Compound & Case & Theory & Remark & Result \\
\hline
slab model of the monoclinic ZrO$_2$ (-111) surface (P21/c, free-standing, 6 cation layers) & 2×1 cell, bare, doped with 2 Al for Zr and 1 O vacancy per 89 Å² cell, dopants in the second cation layer & LDA on r2SCAN+rVV10 geometries & the same calculation in r2SCAN+rVV10 missed its lab check & energy change on moving Al from the slab center to the given site (negative if downhill) -0.304 eV per Al \\
bilayer of α-In2Se3-type Ga2Te3 (fourfold side up) on α-In2Se3-type Ga2Te3 (fourfold side down) in AbBcA CaBbC stacking & sites lettered from the bottom, anions in capitals & rev-vdW-DF2 & not checked against measurements; rough, as the gap is nearly or fully closed; a layer's own planes slip at some shifts, so it may keep its form only by symmetry; a negative gap means that bands overlap & calculated E$_g$ -0.16 eV \\
bare (111)-oriented rhodium surface & C atom (in C4H10NSi; bonded to 3 H and C; one of 2 alike) of reacted SiH3(NEt2) (split into C4H10NSi (on Rh) and 3 × H (on Rh)), coverage 1.01 per nm² & RPBE ΔSCF on r2SCAN+rVV10 geometries & not checked against measurements; other products may be lower; the hole is probably overscreened in this small cell; a charge-transfer final state, so the main line may lie higher & core-level C 1s binding-energy shift (relative to C bonded to 3 H and C in gaseous SiH3(NEt2), after adding the adsorbate-free surface's work function) -0.80 eV \\
otherwise hydrogen-terminated Si(001) 2x1 surface & reaction B2H6(g) → BH3* + BH3(g) (dissociative adsorption; one BH3 stays on the Si atom) at the two atoms of one dimer (bare Si and bare Ge), 2.36 nm² cell & ωB97M-V//r2SCAN+rVV10 & r2SCAN+rVV10 missed its lab check on barriers; a lower path may exist; no saddle was found; the path ends above the lowest product, and the step's own rise may be far lower & energetic span δE, max(E$_j$ − E$_i$) with state j after state i, desorption included 1.03 eV \\